{"compound": "rhombohedral Mg2YCu2Ge2", "space_group": "R-3m", "system": "(11-20) face, 4.2 Å thick", "method": "HSE06", "calculated electronic band gap [eV]": 0.00}
{"compound": "tetragonal CoAl3", "space_group": "P42/mnm", "method": "r2SCAN", "cell volume per atom [Å³/atom]": 15.0}
{"compound": "rhombohedral Mg2Zn3SSe4", "space_group": "R3m", "system": "(11-20) face, 8.0 Å thick", "method": "r2SCAN", "calculated electronic band gap [eV]": 2.83}
{"compound": "KNa2PO3S", "space_group": "Cm", "system": "Sb substituting for S, 1 in 4", "method": "HSE06", "energy of substitution [eV]": 3.71}
{"compound": "Sc2RuBi", "space_group": "P4/mmm", "system": "Hf substituting for Sc, 1 in 16", "method": "TM", "remark": "doubtful: it includes the strain energy of another functional's geometry", "energy of substitution [eV]": 0.32}
{"compound": "triclinic Mg2Zn2SeTe3", "space_group": "P1", "system": "point defect Cu_Mg (next to 1 Se and 3 Te), 1 out of 12", "method": "HSE06", "calculated energy separation between the highest filled and lowest empty states [eV]": 0.000}
{"compound": "cubic Ra2CaWO6", "space_group": "Fm-3m", "system": "(110) face, 12.0 Å thick", "method": "HSE06", "E_vac − E_VBM [eV]": 5.94}
{"compound": "monoclinic V5S8", "space_group": "C2/m", "system": "point defect Mg_V (site 1 of 3), 1 out of 10", "method": "r2SCAN", "remark": "doubtful", "energy of substitution [eV]": 0.00}
{"compound": "tetragonal BaMgIn3", "space_group": "I-4m2", "system": "(100) face, 4.8 Å thick", "method": "r2SCAN", "density of states within about 0.2 eV of the Fermi energy [states/eV per atom]": 0.423}
{"compound": "ZrPtSi2", "space_group": "P21/m", "system": "neutral Si interstitial, 32-atom cell", "method": "r2SCAN", "density of states within about 0.4 eV of the Fermi energy [states/eV per atom]": 0.297}
{"compound": "tetragonal CrRu5Si4", "space_group": "P4/mmm", "system": "point defect V_Ru^0 (site 2 of 3), 40-atom simulation cell", "method": "r2SCAN", "remark": "not the ground state", "density of states within about 0.4 eV of the Fermi energy [states/eV per atom]": 0.373, "spin polarisation of the electronic states near the Fermi level [%]": 47.77, "total spin magnetic moment of the cell [Bohr magnetons]": 10.97, "maximum local spin moment [Bohr magnetons]": 2.888}
{"compound": "tetragonal Pt2Pd3Cu", "space_group": "P4/mmm", "method": "EAM (force field)", "Voigt–Reuss–Hill shear modulus [GPa]": 59.87, "Young's modulus E in the Hill approximation [GPa]": 163.3, "c11 [GPa]": 301.6, "c12 [GPa]": 138.9, "c13 [GPa]": 174.3, "c33 [GPa]": 228.6}
{"compound": "monoclinic HfVO4", "space_group": "C2/m", "system": "(100) face, 6.0 Å thick", "method": "HSE06", "⟨dNN⟩ [Å]": 1.842, "vertical distance between the film's topmost and bottommost nuclei [Å]": 4.371, "min. internuclear distance [Å]": 1.687}
{"compound": "orthorhombic TiTaSi4", "space_group": "F222", "system": "point defect Ti_Si^0 (10-fold site), 36-atom simulation cell", "method": "r2SCAN", "average outward movement of the atoms coordinating the defect site [Å]": 0.023, "maximum host-atom displacement [Å]": 0.101}
{"compound": "rhombohedral TaNb5Co7", "space_group": "R3m", "system": "point defect Sn_Nb (site 5 of 5), with 20% tin", "method": "HSE03", "remark": "doubtful: the cell isn't fully relaxed", "density of states within about 0.4 eV of the Fermi energy [states/eV per atom]": 0.630, "spin polarisation of the electronic states near the Fermi level [%]": -5.84, "total spin magnetic moment of the cell [Bohr magnetons]": 14.57, "maximum local spin moment [Bohr magnetons]": 2.126}
{"compound": "triclinic Co2Ni3Pt5Cu6", "space_group": "P1", "method": "HSE06", "remark": "doubtful: it includes the strain energy of another functional's geometry", "energy of mixing ΔE_mix (reference states: CoNi4Cu3 and CoPt4Cu3, both in space group Cm) [meV per atom]": -71.23}
{"compound": "trigonal W3VS4Se4", "space_group": "P3m1", "system": "point defect Vac_Se^0 (site 3 of 4), 36-atom simulation cell", "method": "r²SCAN+D3(BJ)", "density of states within about 0.4 eV of the Fermi energy [states/eV per atom]": 0.110, "spin polarisation of the electronic states near the Fermi level [%]": -41.56, "total spin magnetic moment of the cell [Bohr magnetons]": 2.844, "maximum local spin moment [Bohr magnetons]": 0.964}
{"compound": "orthorhombic Mg2CdS2Se", "space_group": "Cmc21", "system": "(100) face, 18.5 Å thick", "method": "r2SCAN", "surface energy per unit area [J/m^2]": 0.61}
{"compound": "Cs2Rb2HgBi2", "space_group": "R-3m", "system": "(11-20) surface, 12.7 Å film", "method": "LDA", "CBM depth below vacuum [eV]": 2.56}
{"compound": "cubic LiCu3ZrTe4", "space_group": "P-43m", "method": "PBEsol", "cell volume per atom [Å³/atom]": 25.2}
{"compound": "ZrTi3Se8", "system": "neutral Se vacancy (next to 2 Ti and 1 Zr) in a sheet, 36-atom cell", "method": "r2SCAN", "vacuum work function [eV]": 5.17}
{"compound": "NiAu6Cu5", "space_group": "Immm", "system": "(001) surface, 11.9 Å film", "method": "LDA", "remark": "doubtful: it includes the strain energy of another functional's geometry", "surface energy per unit area [J/m^2]": 1.86}
{"compound": "hexagonal BaPdAs", "space_group": "P-6m2", "method": "r2SCAN", "unit-cell parameter a [Å]": 4.356, "lattice parameter c [Å]": 4.786, "theoretical density [g/cm3]": 6.728, "⟨dNN⟩ [Å]": 2.834, "min. internuclear distance [Å]": 2.515}
{"compound": "cubic HfFeCoGa", "space_group": "F-43m", "system": "point defect Sn_Ga, 1 out of 8", "method": "r2SCAN", "energy of substitution [eV]": 0.88}
{"compound": "cubic Cs2LuAgCl6", "space_group": "Fm-3m", "system": "point defect V_Lu^0, 40-atom simulation cell", "method": "mTASK", "calculated largest energy gap near the Fermi level [eV]": 5.106, "calculated energy separation between the highest filled and lowest empty states [eV]": 0.017}
{"compound": "tetragonal Y2Pt4GeSi3", "space_group": "P-4m2", "system": "point defect Y_Pt^0 (site 1 of 3), 30-atom simulation cell", "method": "r2SCAN", "density of states within about 0.4 eV of the Fermi energy [states/eV per atom]": 0.367}
{"compound": "orthorhombic Cu2GeSe3", "space_group": "Imm2", "system": "Mn substituting for Cu, 1 in 10", "method": "HISS", "total spin magnetic moment of the cell [Bohr magnetons]": 4.547, "maximum local spin moment [Bohr magnetons]": 4.529}
{"compound": "W2TiMoS8", "space_group": "Pmm2", "system": "neutral S vacancy (next to 2 Ti and 1 W), 24-atom cell, from the pure elements", "method": "HSE06+D3(BJ)", "remark": "doubtful: it includes the strain energy of another functional's geometry", "defect formation enthalpy ΔHf [eV]": 2.62}
{"compound": "tetragonal Hf4RuRh3", "space_group": "I4/mmm", "system": "point defect Ta_Hf, 1 out of 16", "method": "SOGGA", "energy of substitution [eV]": 1.21}
{"compound": "monoclinic Au4In3SnSb4", "space_group": "Cm", "method": "r2SCAN", "unit-cell parameter a [Å]": 8.087, "b lattice parameter [Å]": 4.660, "lattice parameter c [Å]": 16.35}
{"compound": "trigonal TiTa2Mo6", "space_group": "P-31m", "method": "r2SCAN", "ΔHf [eV/atom]": -0.12}
{"compound": "orthorhombic ZrPdSb", "space_group": "Pnma", "system": "(001) face, 15.8 Å thick", "method": "HSE06", "remark": "doubtful: it includes the strain energy of another functional's geometry", "surface energy per unit area [J/m^2]": 1.63}